DFT results

With rev-vdW-DF2, we obtain for N(CH3)2 adlayer on Al-terminated D0_23 ZrAl3(110) (slab cell with a surface area of 1.47 nm²) (remark: not checked against measurements) a coverage-dependent average formation energy per adsorbate, θ = 4.8 nm⁻², relative to CH4, NH3 and H2 in the gas phase of 0.92 eV, a coverage-dependent average formation energy per adsorbate, θ = 5.4 nm⁻², relative to CH4, NH3 and H2 in the gas phase of 1.11 eV and a coverage-dependent average formation energy per adsorbate, θ = 6.1 nm⁻², relative to CH4, NH3 and H2 in the gas phase of 1.40 eV.
With RPBE//rev-vdW-DF2, we obtain for an adlayer of CH3O on Al-terminated NiAl(100) (1.0 nm² cell) (remark: not checked against measurements; the surface itself rearranges; at best metastable in rev-vdW-DF2; may be far too high, as forms that rebuild the surface were set aside) a coverage-dependent average formation energy per adsorbate, θ = 13.1 nm⁻², relative to CH4, H2O and H2 in the gas phase of 1.39 eV.